Simulation summary

HSE predicts that oxygen at an interstitial site (O_i) in rutile MgF2 (remark: the guest may have taken a host atom's site) has a distance from the O atom to its nearest neighbour, Mg (charge -2) of 1.88 Å.